Simulation summary

Calculations on C₃H₆MoN₂O₆ (P2₁/m) (under 4.5 GPa) with DD-RSH-CAM yield a calculated VBM–CBM gap of 5.39 eV.
Calculations on In₆Al₃GaP₁₀ (Pm) (-3% isotropic strain within the (100) plane) with MACE-MPA-0 (machine-learned potential) yield an energy difference ΔE with respect to the unstrained lattice of 21.09 meV atom⁻¹ and a mean in-plane normal stress in the tension-positive convention of -4.734 GPa.
Calculations on TiCrB₄ (P6/mmm) (lattice parameters set to MnCrB₄ values) with HSEsol yield a calculated VBM–CBM gap of 0.00 eV.
Calculations on YAgTe2 (P-3m1) with B1WC yield a calculated direct band gap of 1.944 eV.
With r²SCAN, we obtain for LaAu2CdGa2 (P-3m1) (-1.5% uniaxial strain along [0001]) an average volume per atom of 21.0 Å³ per atom.
With LDA, we obtain for spinel ZnGa2O4 (Fd-3m) a CBM effective mass of 0.24 m₀.
With HSE06, we obtain for Ga₂SeSTe (Cc) an onset energy of strong light absorption (abs. coeff. 10/μm) of 3.216 eV, a spectral reflectance at 589 nm of 20.79 %, a real part of the complex refractive index at 589 nm of 2.676, an extinction coefficient κ (λ = 589 nm) of 0.000, a real part of the complex refractive index at 193 nm of 2.398 and an extinction coefficient κ (λ = 193 nm) of 2.092.
Calculations on TiV₃W₈ (P4̄m2) with GGA-PBEsol yield an average volume per atom of 16.4 Å³ per atom.